DFT results

Calculations on Sr3Ni2CmO8 (Amm2) with r2SCAN+U yield a net moment of 8 μB per formula unit, a magnetisation of 0.53 T and a spin polarisation at Fermi level of 100 %.
Calculations on LiCm5S8 (I-4) with r2SCAN meta-GGA yield a net moment of 7 μB per formula unit and a magnetisation of 0.27 T.